| Compound | Space group | System | Functional | Result |
|---|---|---|---|---|
| SrEuZrTiO₆ | F-43m | - | r2SCAN | magnitude of CQ(O) 0.495 MHz; highest NQR transition frequency for O 0.135 MHz |
| Mo₂O₃ | R-3c | - | r²SCAN+U | band gap pressure coefficient -14.4 meV/GPa; computed derivative of the band gap with respect to ln V 2.81 eV; fractional change in magnetic moment per fractional change in volume 0.57; inverse volume compressibility 195 GPa |
| Y₂OS₂ | P2₁/c | - | HSE06 | computed Eg 3.58 eV |
| InGaTiF₆ | C2 | - | r²SCAN+U | avg. Bader charge (In) 0.91 e; avg. Bader charge (Ga) 0.89 e; avg. Bader charge (Ti) 2.58 e; avg. Bader charge (F) -0.73 e |
| TiMnGe | Pnma | - | r2SCAN | shortest Mn–Ge distance 2.46 Å; shortest Ti–Ge distance 2.64 Å |
| Zr5Si3S | P63/mcm | - | r2SCAN | avg. Im ε_inter for λ from 800 to 2500 nm 35 |
| CaEu₂AsCl₃ | P4/mmm | recoil-free γ-ray resonance absorption by europium-151 | r²SCAN+rVV10 | Eu Mössbauer isomer shift with respect to EuF₃ -11.6 mm/s; electric quadrupole interaction parameter eQV_zz for europium -25.41 mm/s; main component Vzz of the EFG tensor at Eu -20.2 ×10²¹ V/m²; EFG asymmetry (Eu) 0.16 |
| WIr₂ | Cmcm | - | r2SCAN | worst-axis resistivity scaling figure of merit ρ0 × λ 17.1 ×10⁻¹⁶ Ω m² |